Q: What does transition-state theory on rev-vdW-DF2//r²SCAN+rVV10 give for the reaction C-H* + RuO4 → C-(RuO4·H)* at a full inhibitor layer of HCOOH (bound by HCOOH + OH* → CHO2* + H2O; 1.4 per nm²) on methyl-terminated amorphous SiO2 with residual OH (2.8 Si-CH3 and 1.4 OH per nm²), a model of SiOCH (1.45 nm² cell, gas at 10 Pa) (remark: not checked against measurements; one patch of a glass that a learned potential made; the slab may have a lower form; with estimated vibrations)?
A: The log10 of the net rate per site in s⁻¹, ignoring competing reactions (150 °C) is -10.1, the log10 of the net rate per site in s⁻¹, ignoring competing reactions (250 °C) is -8.1 and the log10 of the net rate per site in s⁻¹, ignoring competing reactions (350 °C) is -6.9.

Q: What does transition-state theory on rev-vdW-DF2//r²SCAN+rVV10 give for the reaction Hf(NMe2)4 → C8H23HfN4* + H* (by C-H scission; Hf(NMe2)4 = tetrakis(dimethylamido)hafnium) at a full inhibitor layer of methoxytrimethylsilane (bound by SiMe3(OMe) → SiC4H11O* + ½ H2; 2.7 per nm²), less one molecule per cell, on bare W(110) slab (1.48 nm² cell, gas at 10 Pa) (remark: not checked against measurements; assumes that the H is carried off; its electronic state is in doubt; with estimated vibrations)?
A: The log10 of the net rate per site in s⁻¹, ignoring competing reactions (150 °C) is -2.8, the log10 of the net rate per site in s⁻¹, ignoring competing reactions (250 °C) is -3.6 and the log10 of the net rate per site in s⁻¹, ignoring competing reactions (350 °C) is -4.1.

Q: What does transition-state theory on r²SCAN+rVV10 give for the reaction O-H* + SiH4 → O-SiH3* + H2 on a-Al2O3 with an OH site density of 7.2 sites/nm² (1.11 nm² cell, gas at 10 Pa) (remark: this method missed its lab check on sticking probabilities; a higher saddle may lie on the way; an unconfirmed saddle; an upper limit; from a constrained structure, not a true saddle; includes a surface proton's move; one patch of a glass that a learned potential made; other bonds change too; the slab has a lower form)?
A: The log10 of the net rate per site in s⁻¹, ignoring competing reactions (150 °C) is -2.5, the log10 of the net rate per site in s⁻¹, ignoring competing reactions (250 °C) is -1.8, the log10 of the net rate per site in s⁻¹, ignoring competing reactions (350 °C) is -1.3 and the log10 of the net rate per site in s⁻¹, ignoring competing reactions (450 °C) is -0.9.

Q: What does transition-state theory on r²SCAN+rVV10 give for the reaction O-[C4H12NSi]* + Ru(EtCp)2 → O-Ru(EtCp)* + [C4H12NSi]EtCp (Ru(EtCp)2 = bis(ethylcyclopentadienyl)ruthenium) at a full inhibitor layer of bis(dimethylamino)dimethylsilane (bound by SiMe2(NMe2)2 + H* → SiC4H12N* + C2H7N; 2.0 per nm²), less one molecule per cell, on β-Si3N4(0001) with 6.0 OH and 6.0 NH per nm² (1.50 nm² cell, gas at 10 Pa) (remark: not checked against measurements; from a constrained structure, not a true saddle; the final products' energy is unknown; the slab has a lower form; with estimated vibrations)?
A: The log10 of the net rate per site in s⁻¹, ignoring competing reactions (150 °C) is -62.3, the log10 of the net rate per site in s⁻¹, ignoring competing reactions (250 °C) is -50.7 and the log10 of the net rate per site in s⁻¹, ignoring competing reactions (350 °C) is -42.7.

Task: estimate the transition-state theory on rev-vdW-DF2//r²SCAN+rVV10 result for the reaction Ru(tmm)(CO)3 → Ru(tmm)(CO)3* (between the inhibitors; Ru(tmm)(CO)3 = tricarbonyl(trimethylenemethane)ruthenium) at a full inhibitor layer of ethanol (bound by EtOH → C2H5O* + ½ H2; 5.7 per nm²), less one molecule per cell, on bare Ru(0001) slab (1.57 nm² cell, gas at 10 Pa) (remark: not checked against measurements; from a constrained structure, not a true saddle; the inhibitors move aside, over an unknown barrier; the top may be a constrained point on the way into the layer; with estimated vibrations).
Answer: log10 of the net rate per site in s⁻¹, ignoring competing reactions (150 °C) -7.3, log10 of the net rate per site in s⁻¹, ignoring competing reactions (250 °C) -6.2 and log10 of the net rate per site in s⁻¹, ignoring competing reactions (350 °C) -5.4

Task: estimate the transition-state theory on optB88-vdW//r²SCAN+rVV10 result for the reaction [CHO2]* + MoO2Cl2 → Cl* + [CHO2]MoO2Cl* at a full inhibitor layer of HCOOH (bound by HCOOH → CHO2* + ½ H2; 5.6 per nm²), less one molecule per cell, on bare TiN(100) (1.78 nm² cell, gas at 10 Pa) (remark: not checked against measurements; the product can fall back, so it assumes a further step that takes 1 s; with estimated vibrations).
Answer: log10 of the net rate per site in s⁻¹, ignoring competing reactions (250 °C) -5.7, log10 of the net rate per site in s⁻¹, ignoring competing reactions (400 °C) -5.3 and log10 of the net rate per site in s⁻¹, ignoring competing reactions (550 °C) -6.9

Q: What does transition-state theory on rev-vdW-DF2//r²SCAN+rVV10 give for the reaction O-H* + PH2(tBu) → O-PH(tBu)* + H2 (PH2(tBu) = (tert-butyl)phosphine) on a-HfO2 with an OH site density of 6.7 sites/nm² (1.19 nm² cell, gas at 10 Pa) (remark: this method missed its lab check on sticking probabilities; one patch of a glass that a learned potential made; other bonds change too; with estimated vibrations)?
A: The log10 of the net rate per site in s⁻¹, ignoring competing reactions (150 °C) is -16.5, the log10 of the net rate per site in s⁻¹, ignoring competing reactions (250 °C) is -13.6, the log10 of the net rate per site in s⁻¹, ignoring competing reactions (350 °C) is -11.6 and the log10 of the net rate per site in s⁻¹, ignoring competing reactions (450 °C) is -10.1.